1. FeNb2S6, V_{S}⁰ (site 1 of 3) in a sheet, 27-atom simulation cell, with respect to the elemental phases: DFT (PBEsol) defect formation energy 1.93 eV
2. WMo5N3 in P3m1, trigonal, V_{N}⁰ (site 3 of 3), 36-atom simulation cell, with respect to the elemental phases: HSE06 hybrid DFT (remark: doubtful: it includes the strain energy of another functional's geometry) defect formation energy 1.40 eV
3. ordered NbW1.5Mo0.5C3 in Pmm2, orthorhombic, V_{C}⁰ (site 3 of 6), 48-atom simulation cell, with respect to the elemental phases: r2SCAN meta-GGA defect formation energy 2.01 eV
4. SnGe5Te6 in Pm, monoclinic, V_{Te}⁰ (site 1 of 4), 24-atom simulation cell, with respect to the elemental phases: HSE06 hybrid DFT (remark: doubtful: it includes the strain energy of another functional's geometry) defect formation energy 1.92 eV